## 4H-carborundum [P6₃mc, no. 186], Ga at the Si position neighboring vanadium at the Si position, 4H polytype, charge -1, spin 1/2, on the hexagonal site of Si and the quasi-cubic site of Si, about Cs symmetry, nucleus: V with 4 C at 1.92 to 1.98 Å, part of the defect and with the most spin
r2SCAN on HSE06 geometries results
remark: not checked against measurements
C_Q(⁵¹V): -4.70 MHz